monoclinic hafnium dioxide, Vac_O-Nb_Hf pair, O site in a shell of 3 Hf, mean radius 2.08 Å, charge states +2 and +1 with net moments of 1 μB and 0 μB respectively; DD-r²SCAN (remark: a lower electronic state was found; the host also self-traps holes; such barriers missed their lab check, and real ones can be far lower); classical capture barrier from the configuration-coordinate curves (hole capture at charge +1) 2.30 eV; Marcus capture barrier (hole capture at charge +1) 2.08 eV